{"formula": "a single Re adatom at a B step (with a triangular microfacet) of Re(0001)", "xc": "r2SCAN+rVV10", "distance to the nearest Re atom (at the step's foot) [Å]": 2.45, "Bader charge (at the step's foot) [e]": -0.22, "magnitude of its Hirshfeld spin moment (at the step's foot) [μB]": 0.00}